Calculated properties

Task: estimate the DFT-LDA result for CuAu-ordered InGaSb2 (remark: doubtful).
Answer: elastic stiffness coefficient c44 33.78 GPa, isotropic Poisson ratio (VRH) 0.289, empirically estimated Vickers hardness 3.736 GPa, speed of sound (longitudinal, polycrystalline) 3.799 km s⁻¹, transverse elastic wave velocity in the polycrystal 2.068 km s⁻¹ and Debye temperature from elastic constants 219.3 K

Q: What does SevenNet-0 (machine-learned potential) give for In2GaAlSe6 [No. 187]?
A: The elastic stiffness coefficient c44 is 17.94 GPa, the isotropic Poisson ratio (VRH) is 0.446, the speed of sound (longitudinal, polycrystalline) is 3.451 km s⁻¹, the transverse elastic wave velocity in the polycrystal is 1.075 km s⁻¹ and the Debye temperature from elastic constants is 124.0 K.

Q: What does MACE-MPA-0 (machine-learned potential) give for In3AlO6 [No. 146]?
A: The elastic stiffness coefficient c44 is 71.91 GPa, the isotropic Poisson ratio (VRH) is 0.301, the speed of sound (longitudinal, polycrystalline) is 6.383 km s⁻¹, the transverse elastic wave velocity in the polycrystal is 3.403 km s⁻¹ and the Debye temperature from elastic constants is 495.8 K.

Q: What does PET-OMAD-S (machine-learned potential) give for Li2HfMoO6 [No. 146]?
A: The elastic stiffness coefficient c44 is 69.46 GPa, the isotropic Poisson ratio (VRH) is 0.241, the speed of sound (longitudinal, polycrystalline) is 5.744 km s⁻¹, the transverse elastic wave velocity in the polycrystal is 3.357 km s⁻¹ and the Debye temperature from elastic constants is 505.6 K.

Task: estimate the MACE-MPA-0+D3(BJ) (machine-learned potential) result for GaAl6P7 [R3m].
Answer: elastic stiffness coefficient c44 37.36 GPa

Task: estimate the PET-OMat-S (machine-learned potential) result for CsNiFeAs2 [No. 119].
Answer: elastic stiffness coefficient c44 23.16 GPa

Q: What does PET-MAD-S 1.6 (machine-learned potential) give for Na2SrPbS4 [I-42m]?
A: The elastic stiffness coefficient c44 is 8.18 GPa, the isotropic Poisson ratio (VRH) is 0.339, the speed of sound (longitudinal, polycrystalline) is 3.473 km s⁻¹, the transverse elastic wave velocity in the polycrystal is 1.716 km s⁻¹ and the Debye temperature from elastic constants is 193.3 K.

Task: estimate the GFN1-xTB (tight binding) result for Ge3C [P3m1].
Answer: elastic stiffness coefficient c44 35.93 GPa